| Formula | Space group | Functional | Main component V_zz of the EFG tensor at Li [×10²¹ V/m²] | η of the EFG at Li | Li quadrupolar coupling constant C_Q (absolute value) [MHz] | Highest nuclear quadrupole resonance frequency of lithium [MHz] | Main component V_zz of the EFG tensor at Sr [×10²¹ V/m²] | η of the EFG at Sr |
|---|---|---|---|---|---|---|---|---|
| LiSrBi | Pnma, orthorhombic | r2SCAN+rVV10 | 0.04 | 0.57 | 0.038 | 0.020 | 1.71 | 0.29 |